Calculated properties

PET-OMAD-S (machine-learned potential) predicts that CdGaAsS (R3m) has an elastic constant C44 of 22.31 GPa, a Poisson's ratio (Hill average) of 0.312, a longitudinal speed of sound in a polycrystal of 4.335 km/s, a transverse speed of sound in a polycrystal of 2.265 km/s and an elastic Debye temperature of 262.9 K.

DFT (PBEsol) predicts that Mo2VRh intermetallic (P4/mmm, no. 123) has a lowest optical phonon at the zone centre (negative if imaginary) of 139.9 cm⁻¹.